DFT-LDA run on orthorhombic PbBa3SbSe2Br (space group Immm) (remark: doubtful: it includes the strain energy of another functional's geometry) finished: energy of mixing from Ba4SbSe2Br and Pb4SbSe2Br in the I4/mmm structure = 10.92 meV/atom
r2SCAN meta-GGA run on tetragonal Pb2Ba2SbSe2Br (space group I4/mmm) (remark: doubtful: the cell and its end members may not have kept one structure) finished: energy of mixing from Ba4SbSe2Br and Pb4SbSe2Br in the I4/mmm structure = 15.32 meV/atom